Computed values

At the one-shot HSE06 on r²SCAN+rVV10 orbitals and geometries level, a slab model of the monoclinic ZrO2 (-111) surface (P21/c, free-standing, 6 cation layers) (bare, doped with 1 Al for Zr and 1 interstitial H per 44 Å² cell, dopants in the outermost cation layer) (remark: not checked against measurements) shows an energy of solution of aluminum from corundum and H2O, forming monoclinic ZrO2 of -0.065 eV per Al. According to LDA on r²SCAN+rVV10 geometries, a slab model of the monoclinic HfO2 (-111) surface (P21/c, free-standing, 6 cation layers) (clean surfaces, 2 Al substituting for Hf and 1 O vacancy per 44 Å² cell, dopants in the subsurface (second) cation layer) (remark: not checked against measurements) has a reaction energy for Al doping from corundum with monoclinic HfO2 as the by-product of 1.170 eV per Al and a vacuum-level step change ΔΔE_vac (doped minus undoped, dopant side minus opposite side) of -0.27 eV.